First-principles data

Within SCAN+rVV10, InAlPSb [#25] is found to have a volume of 27 Å³ per atom.
Within PBEsol, beta-BaZrF₆ (-1.5% biaxial strain in the (001) plane) is found to have a lowest optical phonon at the zone centre (negative if imaginary) of 28.25 cm⁻¹.
Within PET-MAD-S 1.6 (machine-learned potential), ZrNbGe₂Sb₂ [#99] is found to have a lowest optical phonon at the zone centre (negative if imaginary) of 103.1 cm⁻¹.
Within MN15, chalcopyrite ZnSiP₂ [#122] is found to have a calculated band gap of 3.2 eV. Experimentally, ZnSiP2 (I-42d) has a band gap of 2.07 eV (chalcopyrite, 298 K, pseudodirect, possibly indirect).